Computed values

Mg8Ag6AlGa (I4/mmm)
functional: SevenNet-l3i5 (machine-learned potential)
remark: doubtful: the cell and its end members may not have kept one structure
energy of mixing from Mg4Ag3Ga and Mg4Ag3Al in the P4/mmm structure: 0.976 meV/atom